First-principles data

| Formula | Symmetry | Case | Functional | Remark | Result |
|---|---|---|---|---|---|
| Ag2SnBiTe4 (silver tin bismuth telluride) | P2/m, #10 | Bi-site W (W_Bi), 1/4 substitution | HISS | doubtful: a missing or small moment may come from starting with too little spin, or none | electronic density of states near the Fermi level (within about 0.4 eV) 0.217 states/eV per atom |
| Ru2Ni5Ge2Si2 | P3m1, #156 | - | hybrid DFT (HSE06) | - | electronic density of states near the Fermi level (within about 0.4 eV) 0.294 states/eV per atom |
| Zr3Zn2O (zirconium zinc oxide) | P4132, #213 | - | optPBE-vdW | - | electronic density of states near the Fermi level (within about 0.4 eV) 0.768 states/eV per atom |
| Zn3Ga2Ge3N8 | Cmm2, #35 | - | DFT-PBEsol | - | electronic density of states near the Fermi level (within about 0.4 eV) 0.044 states/eV per atom |
| Mg-Cu-Ga compound MgCu5Ga2 | P4/mmm, #123 | - | r²SCAN+D3(BJ) | - | electronic density of states near the Fermi level (within about 0.4 eV) 0.245 states/eV per atom |
| Nb-Ir compound NbIr3 | Pm-3m, #221 | - | hybrid DFT (HSE06) | - | electronic density of states near the Fermi level (within about 0.4 eV) 0.251 states/eV per atom |
| Hf2Co3Si4 (hafnium cobalt silicide) | P21/c, #14 | - | hybrid DFT (HSE06) | - | electronic density of states near the Fermi level (within about 0.4 eV) 0.291 states/eV per atom |
| CsCl-type CaPd | Pm-3m, #221 | neutral interstitial B (B_i), 32-atom supercell | hybrid DFT (HSE06) | - | electronic density of states near the Fermi level (within about 0.4 eV) 0.338 states/eV per atom |
| ScIn2S4 (scandium indium sulfide) | Imma, #74 | neutral Sc monovacancy (V_Sc), 28-atom supercell | hybrid DFT (HSE06) | - | electronic density of states near the Fermi level (within about 0.4 eV) 0.155 states/eV per atom |
| MoSi3C4 | P1, #1 | neutral C monovacancy (V_C) (site 2 of 4), 32-atom supercell | r²SCAN+SOC | doubtful: the cells may differ in a second way, such as a distortion that only some of them made, so their differences needn't come from the stated change | electronic density of states near the Fermi level (within about 0.4 eV) 0.253 states/eV per atom |
| Ir-Pt-Cu-Al compound Ir2PtCuAl8 | P422, #89 | Cu-site Fe (Fe_Cu), 1/4 substitution | DFT (r2SCAN) | doubtful: the cells may differ in a second way, such as a distortion that only some of them made, so their differences needn't come from the stated change | electronic density of states near the Fermi level (within about 0.4 eV) 0.330 states/eV per atom |
| Ag2NiAlTe4 (silver nickel aluminum telluride) | C2, #5 | - | DFT (r2SCAN) | - | electronic density of states near the Fermi level (within about 0.4 eV) 0.629 states/eV per atom |
| IrNiSe4 (iridium nickel selenide) | C2/m, #12 | neutral Ir monovacancy (V_Ir), 36-atom supercell | rev-vdW-DF2 | - | electronic density of states near the Fermi level (within about 0.4 eV) 0.471 states/eV per atom |
| Cs2Fe4Sb3P | Amm2 | - | AM05 | - | electronic density of states near the Fermi level (within about 0.4 eV) 0.814 states/eV per atom; spin polarization near the Fermi level -50.16 %; largest local magnetic moment (spin contribution) 0.923 μB |
| Rh2NiZn4 | I4/mmm | Au substituting for Zn, 1 in 16 | hybrid DFT (HSE06) | - | electronic density of states near the Fermi level (within about 0.4 eV) 0.197 states/eV per atom |
| hexagonal tantalum diboride | - | Ta-site vanadium, 1/8 substitution | DFT-PBEsol | - | electronic density of states near the Fermi level (within about 0.4 eV) 0.319 states/eV per atom |
| AgCu15Al4 | P4/mmm | - | HISS | - | electronic density of states near the Fermi level (within about 0.4 eV) 0.229 states/eV per atom |
| beta′-Mg9Si5 | - | - | AM05 | - | electronic density of states near the Fermi level (within about 0.4 eV) 0.134 states/eV per atom |
| L12 TiPt3 | - | - | mBEEF | - | electronic density of states near the Fermi level (within about 0.4 eV) 0.619 states/eV per atom |
| Ni-Zn-Ga compound NiZnGa | P42/mmc, #131 | Ni-site Fe (Fe_Ni), 25% Fe substitution | DFT (LDA) | - | electronic density of states near the Fermi level (within about 0.4 eV) 0.437 states/eV per atom |
| La2Pt4AlGe3 (lanthanum platinum aluminum germanide) | P-4m2, #115 | neutral Pt monovacancy (V_Pt) (site 3 of 3), 30-atom supercell | r²SCAN+SOC | - | electronic density of states near the Fermi level (within about 0.4 eV) 0.532 states/eV per atom |
| MnFe3B4 | Pmm2 | neutral Mn-on-Fe antisite (site 2 of 3), 32-atom cell | DFT-PBEsol | - | electronic density of states near the Fermi level (within about 0.4 eV) 0.676 states/eV per atom; spin polarization near the Fermi level -32.40 %; net spin magnetic moment per cell 21.15 μB; largest local magnetic moment (spin contribution) 1.572 μB |
| Pt-Ni-Ag-Cu compound Pt2NiAgCu8 | P2/m, #10 | - | hybrid DFT (HSE06) | - | electronic density of states near the Fermi level (within about 0.4 eV) 0.277 states/eV per atom |
| Ti2AlC MAX phase | P63/mmc, #194 | Al-site Pb (Pb_Al), 25% Pb substitution | hybrid DFT (HSE06) | - | electronic density of states near the Fermi level (within about 0.4 eV) 0.263 states/eV per atom |
| Nb2BGe | P63/mmc, #194 | Ge-site Ga (Ga_Ge), 1/8 substitution | SCAN | - | electronic density of states near the Fermi level (within about 0.4 eV) 0.432 states/eV per atom |
| La6YS8 (lanthanum yttrium sulfide) | I4/mmm, #139 | - | DFT-PBEsol | - | electronic density of states near the Fermi level (within about 0.4 eV) 0.455 states/eV per atom |
| Ga5N4As | R3m, #160 | - | r²SCAN+SOC | - | electronic density of states near the Fermi level (within about 0.4 eV) 0.079 states/eV per atom |
| Zr4ZnO2 (zirconium zinc oxide) | P21/m, #11 | neutral Zr monovacancy (V_Zr) (3-fold site), 28-atom supercell | hybrid DFT (HSE06) | - | electronic density of states near the Fermi level (within about 0.4 eV) 0.360 states/eV per atom |
| Nb-Mn-Rh compound Nb6MnRh | Pm-3, #200 | Rh-site Au (Au_Rh), 1/4 substitution | HSEsol | - | electronic density of states near the Fermi level (within about 0.4 eV) 0.581 states/eV per atom |
| Ba-Au-Al-Sn compound BaAu2AlSn | P4/nmm, #129 | - | SOGGA | - | electronic density of states near the Fermi level (within about 0.4 eV) 0.487 states/eV per atom |
| Ru-Pt-Ni-Al compound Ru3Pt4NiAl4 | Cm, #8 | neutral Al monovacancy (V_Al) (next to 3 Al, 4 Pt and 3 Ru), 36-atom supercell | r²SCAN+SOC | - | electronic density of states near the Fermi level (within about 0.4 eV) 0.708 states/eV per atom |
| GdAuCu4 | F-43m | neutral Au vacancy, 24-atom cell | hybrid DFT (HSE06) | - | electronic density of states near the Fermi level (within about 0.4 eV) 0.348 states/eV per atom; spin polarization near the Fermi level -1.54 %; net spin magnetic moment per cell 28.75 μB; largest local magnetic moment (spin contribution) 7.101 μB |